Simulation summary

Crystal; Case; Method; Remark; ΔE‡ relative to the separated reactants [eV]; Change in transition-state energy due to the inhibitor (inhibited − uninhibited, most favorable site on each) [eV]
a-HfO2 with an OH site density of 6.7 sites/nm²; "reaction HfCl4 → HfCl3* + Cl* at a full inhibitor layer of butyltrihydroxysilane (bound by Si(nBu)(OH)3 + OH* → SiC4H11O3* + H2O; 4.2 per nm²), less one molecule per cell,, cell footprint 1.19 nm²"; ωB97M-V//r2SCAN+rVV10; "not checked against measurements; one patch of a glass that a learned potential made; the inhibitors move aside, over an unknown barrier; the reference layer relaxed to a lower form; the top may be a constrained point on the way into the layer"; -1.13; 1.42